elementary step CH2CO* + * → CH2* + CO* on Mo(111)
functional: optB88-vdW//rev-vdW-DF2
remark: the same calculation in rev-vdW-DF2 missed its lab check
activation energy (E_a) relative to the adsorbed reactant state: 0.67 eV
transition-state energy relative to the gas-phase reactant: -2.01 eV

Si (elemental silicon), C(Si)-Zn(Si) pair, total spin moment of 2 μB in the 0 charge state and 1 μB in the -1 charge state
functional: r2SCAN meta-GGA
remark: the spin is unsure; depends on the cell's size; such energies were too low in their lab check
vertical optical transition energy for electron ionization at q = -1: 0.67 eV
vertical emission energy for radiative capture of a hole by the defect in charge state -1: 0.10 eV

bare (100)-oriented germanium surface with asymmetric dimers in a primitive (2×2) pattern, Cl atom (bonded to Mo) of intact adsorbed MoO2Cl2, 0.78 nm⁻² coverage
functional: r2SCAN ΔSCF on r2SCAN+rVV10 geometries
remark: not checked against measurements; less sure, as electrons probably drifted into a level that the hole pulls down
Cl 2p3/2 BE shift (reference: Cl attached to Mo in MoO2Cl2 vapor): -3.26 eV
final-state relaxation contribution to the Cl 2p3/2 chemical shift from chlorine bonded to molybdenum in the free MoO2Cl2 molecule: -2.17 eV

polar Pca2₁ HfO2 containing Sr on 3.12% of cation sites together with compensating O-site vacancies on 1.56% of O sites, in-plane lattice fixed to the polar phase's (001) plane at -3% biaxial strain, most stable orientation of this phase, one Hf31SrO63 special quasirandom structure
functional: r2SCAN+rVV10
mean q_B(Sr): 1.58 e
mean q_B(Hf): 2.72 e
mean q_B(O): -1.36 e

W at the coincidence interface of Mo(110) with Ta-terminated WC-type TaN(0001), one solute atom per 1.05 nm², matched at 15:14 surface cells, rotated by 0.4°, TaN strained by 1.4% and -0.7%
functional: RPBE
remark: not checked against measurements; an idealized interface, with no sites tried inside the TaN
min E_seg vs. substitutional solute in bulk Mo (E_seg < 0: segregation favored): 0.00 eV

aqueous cleavage of the Si-N bond of Si(OH)3-N(SiH3)2 (a cluster model of silicon nitride) by HO2⁻ (keeping its O-O bond), 3 additional explicit H₂O, etchant at 1 mol L⁻¹, associative reaction path
functional: LC-ωPBE-D3(BJ)/SMD//B3LYP-D4
remark: this method missed its lab check; the change with temperature is unreliable; ωB97M-V's Si-N barriers are far below those from measured etch rates
log10(k_Eyring/s⁻¹) per bond at 80 °C with 1 mol/L etchant: 2.0

freestanding (112)-oriented tetragonal Hf0.5Zr0.5O2 (P42/nmc) thin film with a thickness of 8 cation layers, 3 NH3 adsorbed on each side of the slab per 37 Å² cell, Hf and Zr on alternating planes, indexed to a 3.6 × 3.6 × 5.2 Å bulk cell
functional: r2SCAN+rVV10
remark: not checked against measurements; it may have no barrier to the lower form; only metastable
absolute in-plane polar displacement of the cations with respect to the anions at mid-film: 0.045 Å
magnitude of the relative cation–anion displacement along the surface normal in the middle of the slab: 0.000 Å

OH⁻-mediated Al–N bond scission in the AlN model cluster Al(OH)2(H2O)-NHAl(OH)2(H2O) in water, hydrolysis reaction, 3 additional explicit waters, etchant concentration 1 mol/L
functional: ωB97M-V/C-PCM//B3LYP-D4
remark: this method missed its lab check; the change with temperature is unreliable; the metal has fewer neighbors than in many solids, so may react far more easily than its film; the metal may hold too few waters; ωB97M-V's barriers on metals are below measured ones; forms with a further bridge, which can be much lower, were left out
log10(k_Eyring/s⁻¹) per bond at 80 °C with 1 mol/L etchant: 7.0

germanium–arsenic neutral-atom pair in isolation, lowest electronic state found, classical scattering, repulsive part of the potential, vs. center-of-mass energy
functional: scalar-relativistic Hartree-Fock
remark: not checked against measurements
MTCS at 100 eV: 3.85 Å²
MTCS at 300 eV: 2.39 Å²
MTCS at 1000 eV: 1.35 Å²
MTCS at 3000 eV: 0.696 Å²

an isolated pair of neutral B and C atoms, lowest electronic state found, relative to the separate atoms
functional: scalar-relativistic LDA
remark: not checked against measurements
interaction energy at a separation of 1.2 Å: -3.746 eV

bare TiN(100), reaction SiMe(NMe2)3 → C7H20N3Si* + H* (by C-H scission, on the surface's metal atoms; SiMe(NMe2)3 = tris(dimethylamino)(methyl)silane), 1.16 nm² cell
functional: optB88-vdW//r2SCAN+rVV10
remark: not checked against measurements
adsorbed-product state energy with respect to the isolated reactants: -0.75 eV

scandium–xenon neutral-atom pair in isolation, zero of energy at infinitely separated atoms, lowest electronic state obtained
functional: scalar-relativistic r2SCAN
remark: not checked against measurements
interaction energy at a separation of 0.25 Å: 11461.6 eV
interaction energy at a separation of 0.3 Å: 7386.7 eV
interaction energy at a separation of 0.35 Å: 4993.4 eV
interaction energy at a separation of 0.4 Å: 3518.3 eV
interaction energy at a separation of 0.45 Å: 2564.9 eV
interaction energy at a separation of 0.5 Å: 1909.1 eV